zinc blende CdTe, point defect P<sub>Te</sub>, T<sub>d</sub> configuration in charge state -1 by DFT-r2SCAN → mean distance from P to 4 Cd neighbours (for the defect's P, 64-site cell, one k-point) 2.512 Å, net spin moment 0 μB